DFT results

LaMg3, (0001)-oriented slab, around 8 angstroms thick, outermost lanthanum swapped out for scandium by r2SCAN meta-GGA → workfunction 3.67 eV
IrB, (100) film, about 8 Å thick, with Rh for the outermost Ir by r2SCAN meta-GGA → workfunction 5.01 eV
Sn2Ga3FeSc3 (10-10) (P-62m), 12.0 Å thick film by DFT (PBEsol) → workfunction 3.76 eV
Rh2YCa (110) (P4/mmm), 9.5 Å thick film by DFT-LDA → workfunction 3.03 eV